Computed values

ωB97X-D3(BJ) gives the reactant complex of the gas-phase protolysis Ta(CH3O)2(CH3)Cl2 + CH3OH → Ta(CH3O)3Cl2 + CH4 (singlet) a Ta-C distance (bond that the reaction breaks) of 2.21 Å, a Ta-C Mayer bond order (bond that the reaction breaks) of 0.97, a H-O distance (bond that the reaction breaks) of 0.97 Å, a H-O Mayer bond order (bond that the reaction breaks) of 0.93, a Ta-O distance (bond that the reaction forms) of 2.31 Å and a Ta-O Mayer bond order (bond that the reaction forms) of 0.34.